DFT results

harmonic transition-state theory on optB88-vdW//rev-vdW-DF2 predicts that the reaction Mo(PF3)6* → Mo(PF3)5* + PF3* on Si-terminated tetragonal MoSi2(112) precovered with 3.6 CH3 per nm² (1.65 nm² cell) (remark: the same calculation in rev-vdW-DF2 missed its lab check on clean surfaces' barriers; the barrier may be too high, as the path starts above the reactants' lowest state; only an estimate, as no saddle converged; may be too fast, as any rise to the separated fragments isn't counted) has a log10 of the forward rate constant in s⁻¹ (200 °C) of -4.5, a log10 of the forward rate constant in s⁻¹ (300 °C) of -1.3, a log10 of the forward rate constant in s⁻¹ (400 °C) of 0.9 and a log10 of the reaction probability per collision from the gas (300 °C, if the layer doesn't block it) of -12.1.
harmonic transition-state theory on rev-vdW-DF2 predicts that the surface reaction (CH3)2NNH2_ads → CH3N(CH2)NH2_ads + H_ads on Ru(0001) with 5.9 × 10¹⁴ cm⁻² of preadsorbed Cl (1.02 nm² cell) (remark: this method missed its lab check on clean surfaces' barriers; may be too fast, as any rise to the separated fragments isn't counted) has a log10 of the forward rate constant in s⁻¹ (200 °C) of 8.2, a log10 of the forward rate constant in s⁻¹ (300 °C) of 8.9 and a log10 of the forward rate constant in s⁻¹ (400 °C) of 9.3.
harmonic transition-state theory on RPBE//rev-vdW-DF2 gives NH3(a) + F(a) → NH2(a) + HF(a) on Ni2Al3(10-11) (Al-terminated) (remark: a lower minimum lies just before the saddle) a log10 of the forward rate constant in s⁻¹ (200 °C, per site at unit coverages) of -3.3, a log10 of the forward rate constant in s⁻¹ (300 °C, per site at unit coverages) of -0.6 and a log10 of the forward rate constant in s⁻¹ (400 °C, per site at unit coverages) of 1.3.
harmonic transition-state theory on rev-vdW-DF2 gives the reaction AlCpI2* → AlCpI* + I* on Al/Cu-terminated θ-CuAl2(101) (remark: this method missed its lab check on barriers) a log10 of the forward rate constant in s⁻¹ (200 °C) of 12.5, a log10 of the forward rate constant in s⁻¹ (300 °C) of 12.5, a log10 of the forward rate constant in s⁻¹ (400 °C) of 12.5 and a log10 of the reaction probability per collision from the gas (300 °C) of 0.0.
harmonic transition-state theory on rev-vdW-DF2 gives the reaction Ir(EtCp)(chd)* + O* → Ir(EtCp)* + cyclo[CH(O)CHCH2CH2CHCH]* on Ir(111) precovered with 5.0 O per nm² (1.61 nm² cell, chd: 1,3-cyclohexadiene) (remark: this method missed its lab check on clean surfaces' barriers; an adsorbed state may be short-lived; the barrier may be too high, as the path starts above the reactants' lowest state; a lower path, on which other bonds change too, may exist; the barrier may be too low, as DFT didn't follow the whole path; the path may rise further; only an estimate, as no saddle converged; may be too fast, as any rise to the separated fragments isn't counted) a log10 of the forward rate constant in s⁻¹ (200 °C, per site at unit coverages) of -12.6, a log10 of the forward rate constant in s⁻¹ (300 °C, per site at unit coverages) of -8.1 and a log10 of the forward rate constant in s⁻¹ (400 °C, per site at unit coverages) of -4.9.
harmonic transition-state theory on optB88-vdW//rev-vdW-DF2 gives the reaction Mo(CH2CHCH2)Cp(CO)2* → Mo(CH2CHCH2)Cp(CO)* + CO* on Mo(110) precovered with 9.1 CO per nm² (1.75 nm² cell) (remark: the same calculation in rev-vdW-DF2 missed its lab check on clean surfaces' barriers; may be too fast, as any rise to the separated fragments isn't counted) a log10 of the forward rate constant in s⁻¹ (200 °C) of -4.4, a log10 of the forward rate constant in s⁻¹ (300 °C) of -1.3 and a log10 of the forward rate constant in s⁻¹ (400 °C) of 1.0.
harmonic transition-state theory on rev-vdW-DF2 predicts that cyclo[CH2CH2CH2CH2CH2]* + * → cyclo[CH2CH2CH2CH2CH]* + H* on Ti5Si3(0001) (Si/Ti-terminated) (remark: this method missed its lab check on barriers; the program warned about an electronic state) has a log10 of the forward rate constant in s⁻¹ (200 °C) of 11.7, a log10 of the forward rate constant in s⁻¹ (300 °C) of 11.9, a log10 of the forward rate constant in s⁻¹ (400 °C) of 12.1, a log10 of the backward rate constant in s⁻¹ (300 °C, per site at unit coverages) of -5.7 and a log10 of the reaction probability per collision from the gas (300 °C) of -0.2.
harmonic transition-state theory on r2SCAN+rVV10//rev-vdW-DF2 gives the reaction Rh(cyclo[CH2CH2CHCHCH2CHCHCH])(Cp)* → Rh(Cp)* + cyclo[CH2CH2CHCHCH2CHCHCH]* on Rh(100) (remark: the same calculation in rev-vdW-DF2 missed its lab check on barriers; an adsorbate's ring lies on the surface, and has nearly left its metal; close to its periodic image, so may depend on the cell's size; DFT didn't follow the whole path; an earlier saddle may be higher) a log10 of the forward rate constant in s⁻¹ (200 °C) of 7.6, a log10 of the forward rate constant in s⁻¹ (300 °C) of 8.4 and a log10 of the forward rate constant in s⁻¹ (400 °C) of 9.0.
harmonic transition-state theory on rev-vdW-DF2 gives SiHCl3* → SiHCl2* + Cl* on Si-terminated C54-TiSi2(111) with preadsorbed N(CH3)2 at 3.7 nm⁻² (1.36 nm² cell) (remark: this method missed its lab check on clean surfaces' barriers; the barrier may be too high, as the path starts above the reactants' lowest state; the surface itself rearranges; only an estimate, as no saddle converged) a log10 of the forward rate constant in s⁻¹ (200 °C) of -0.1, a log10 of the forward rate constant in s⁻¹ (300 °C) of 1.9, a log10 of the forward rate constant in s⁻¹ (400 °C) of 3.3 and a log10 of the reaction probability per collision from the gas (300 °C, if the layer doesn't block it) of -11.0.
harmonic transition-state theory on optB88-vdW//rev-vdW-DF2 predicts that Co(CH2CHCH2)(CO)3(ad) → Co(CH2CHCH)(CO)3(ad) + H(ad) on Co/Si-terminated CoSi(100) precovered with CH2CHCH2 at 2.6 × 10¹⁴ cm⁻² (1.56 nm² cell) (remark: the same calculation in rev-vdW-DF2 missed its lab check on clean surfaces' barriers; may be too fast, as any rise to the separated fragments isn't counted) has a log10 of the forward rate constant in s⁻¹ (200 °C) of 8.2, a log10 of the forward rate constant in s⁻¹ (300 °C) of 9.3 and a log10 of the forward rate constant in s⁻¹ (400 °C) of 10.1.
harmonic transition-state theory on RPBE//rev-vdW-DF2 predicts that the dissociation of adsorbed SiIN(C(CH3)(NCH(CH3)2))(CH(CH3)2) into adsorbed iPr-amd and adsorbed SiI on the Ni/Si-terminated NiSi(010) surface (axes b < a < c) (iPr-amd: N,N'-diisopropylacetamidinate) (remark: the surface itself rearranges; may include a sideways shift of the top layer, which this method favours; only an estimate, as no saddle converged) has a log10 of the forward rate constant in s⁻¹ (200 °C) of 11.4, a log10 of the forward rate constant in s⁻¹ (300 °C) of 11.7 and a log10 of the forward rate constant in s⁻¹ (400 °C) of 12.0.
harmonic transition-state theory on optB88-vdW//rev-vdW-DF2 gives the reaction CCC* → C2* + C* on Al-terminated D023-ZrAl3(110) (remark: the same calculation in rev-vdW-DF2 missed its lab check on barriers; the surface itself rearranges) a log10 of the forward rate constant in s⁻¹ (200 °C) of -8.8, a log10 of the forward rate constant in s⁻¹ (300 °C) of -5.0, a log10 of the forward rate constant in s⁻¹ (400 °C) of -2.2 and a log10 of the backward rate constant in s⁻¹ (300 °C, per site at unit coverages) of 5.9.
harmonic transition-state theory on rev-vdW-DF2 predicts that SiH3CH3* dissociation into SiH2CH3* and H* on Si-terminated TaSi2(10-12) with 15.7 preadsorbed F atoms per nm² (1.53 nm² cell) (remark: this method missed its lab check on clean surfaces' barriers; the surface itself rearranges; the layer rearranges into a lower form than its reference; the layer has a lower arrangement that the search missed; counts from the reactant's rearranged layer; the search may have missed a lower arrangement of the layer; may include a further rebuilding of the surface) has a log10 of the forward rate constant in s⁻¹ (200 °C) of 7.4, a log10 of the forward rate constant in s⁻¹ (300 °C) of 8.3 and a log10 of the forward rate constant in s⁻¹ (400 °C) of 8.9.
harmonic transition-state theory on rev-vdW-DF2 gives the reaction NH* + O* → OH* + N* on Al-terminated NiAl(100) (remark: this method missed its lab check on barriers) a log10 of the forward rate constant in s⁻¹ (200 °C, per site at unit coverages) of 0.5, a log10 of the forward rate constant in s⁻¹ (300 °C, per site at unit coverages) of 2.6, a log10 of the forward rate constant in s⁻¹ (400 °C, per site at unit coverages) of 4.1 and a log10 of the backward rate constant in s⁻¹ (300 °C, per site at unit coverages) of 3.8.
harmonic transition-state theory on optB88-vdW//rev-vdW-DF2 gives the surface reaction SiH2Cl2* → SiHCl2* + H* on silicon-terminated CoSi2(111) precovered with 1.3 iPr-amd/nm² (1.49 nm² cell, iPr-amd: N,N'-diisopropylacetamidinate) (remark: the same calculation in rev-vdW-DF2 missed its lab check on clean surfaces' barriers) a log10 of the forward rate constant in s⁻¹ (200 °C) of 3.4, a log10 of the forward rate constant in s⁻¹ (300 °C) of 5.0, a log10 of the forward rate constant in s⁻¹ (400 °C) of 6.0, a log10 of the backward rate constant in s⁻¹ (300 °C, per site at unit coverages) of -1.9 and a log10 of the reaction probability per collision from the gas (300 °C, if the layer doesn't block it) of -6.6.
harmonic transition-state theory on optB88-vdW//rev-vdW-DF2 gives the reaction Ru(C6H6)(chd)* → Ru(cyclo[CCHCHCHCHCH])(chd)* + H* on Al-terminated RuAl(100) precovered with 14.9 Al per nm² (1.61 nm² cell, chd: 1,3-cyclohexadiene) (remark: the same calculation in rev-vdW-DF2 missed its lab check on clean surfaces' barriers; the layer is metastable; may be too fast, as any rise to the separated fragments isn't counted) a log10 of the forward rate constant in s⁻¹ (200 °C) of 2.4, a log10 of the forward rate constant in s⁻¹ (300 °C) of 4.1, a log10 of the forward rate constant in s⁻¹ (400 °C) of 5.3 and a log10 of the reaction probability per collision from the gas (300 °C) of -5.0.
harmonic transition-state theory on r2SCAN+rVV10//rev-vdW-DF2 predicts that the reaction HfCp2(NH)Cl* + H* → HfCp2(NH)* + HCl* on Hf/N-terminated HfN(100) (remark: the same calculation in rev-vdW-DF2 missed its lab check on barriers; the barrier may be far too high, as the path may not begin at the reactant's lowest pose; the path's real top is probably higher; probably too high; only an estimate, as no saddle converged; a reactant or product has no intact minimum) has a log10 of the forward rate constant in s⁻¹ (200 °C, per site at unit coverages) of -26.8, a log10 of the forward rate constant in s⁻¹ (300 °C, per site at unit coverages) of -19.3 and a log10 of the forward rate constant in s⁻¹ (400 °C, per site at unit coverages) of -14.1.
harmonic transition-state theory on RPBE//rev-vdW-DF2 gives SiH4* dissociation into SiH3* and H* on Si-terminated NbSi2(10-12) with 5.2 preadsorbed I atoms per nm² (1.53 nm² cell) (remark: the layer rearranges into a higher form than its reference, and a lower one may exist; the surface itself rearranges; the reactant is unbound in this method, so this means little) a log10 of the forward rate constant in s⁻¹ (200 °C) of 10.8, a log10 of the forward rate constant in s⁻¹ (300 °C) of 11.2 and a log10 of the forward rate constant in s⁻¹ (400 °C) of 11.5.
harmonic transition-state theory on rev-vdW-DF2 gives the decomposition of Al(CH3)Cl2* to Al(CH3)Cl* + Cl* on the Al/Co termination of CoAl(110) in the presence of preadsorbed aluminum (13.2 atoms/nm²) (0.91 nm² cell) (remark: this method missed its lab check on clean surfaces' barriers; a bond is so stretched that an adsorbate may be little more than its pieces; the saddle has no imaginary mode on a rigid slab; may be too fast, as any rise to the separated fragments isn't counted; a reactant or product has no intact minimum; further bonds break past the saddle) a log10 of the forward rate constant in s⁻¹ (200 °C) of 9.0, a log10 of the forward rate constant in s⁻¹ (300 °C) of 9.6 and a log10 of the forward rate constant in s⁻¹ (400 °C) of 10.0.
harmonic transition-state theory on r2SCAN+rVV10//rev-vdW-DF2 gives AlI4(a) → AlI3(a) + I(a) on the Al-terminated (110) face of Al3Ti (remark: the same calculation in rev-vdW-DF2 missed its lab check on barriers; a pose with a barely broken bond is lower) a log10 of the forward rate constant in s⁻¹ (200 °C) of 6.5, a log10 of the forward rate constant in s⁻¹ (300 °C) of 7.5 and a log10 of the forward rate constant in s⁻¹ (400 °C) of 8.3.
harmonic transition-state theory on optB88-vdW//rev-vdW-DF2 gives the reaction Al(N(CH3)2)2(hfac)* → Al(N(CH3)2)(hfac)* + N(CH3)2* on Al/Cu-terminated η2-CuAl(001) (axes b < c < a) (hfac: hexafluoroacetylacetonate) (remark: the same calculation in rev-vdW-DF2 missed its lab check on barriers) a log10 of the forward rate constant in s⁻¹ (200 °C) of 6.2, a log10 of the forward rate constant in s⁻¹ (300 °C) of 7.3, a log10 of the forward rate constant in s⁻¹ (400 °C) of 8.1, a log10 of the backward rate constant in s⁻¹ (300 °C, per site at unit coverages) of 6.4 and a log10 of the reaction probability per collision from the gas (300 °C) of 0.0.